First-principles data

DFT-PBE predicts that CdZnPt₂F₁₂ (P1̄) (remark: doubtful) has an average electron effective mass of 2.13 m₀.

DFT-PBEsol gives BaSrMgO₃ (Imm2) an average electron effective mass of 0.36 m₀.

DFT-PBEsol predicts that Cs₂SnCdI₆ (P4/m) has an average electron effective mass of 0.36 m₀.

DFT-r2SCAN predicts that Rb2Au2I5Cl (Cm) (-2% biaxial strain in the (100) plane) (remark: doubtful: the result may have an error that comes from the set-up or the analysis) has an average electron effective mass of 0.18 m₀.

DFT-PBE gives In₂GaPAs₂ (Cm) (remark: doubtful: the gap is so narrow that the bands may be inverted) an average electron effective mass of 0.02 m₀.

DFT-PBEsol predicts that Cs₂Ge₂Cl₃Br₃ (Cm) (+2.4% (001) biaxial strain, out-of-plane dimension fixed) has an average electron effective mass of 0.12 m₀.

DFT (LDA) predicts that Al₂BP₃ (P3m1) has an average electron effective mass of 0.36 m₀.

DFT-PBE gives LuScAl₂O₆ (P4/mmm) an average electron effective mass of 0.70 m₀.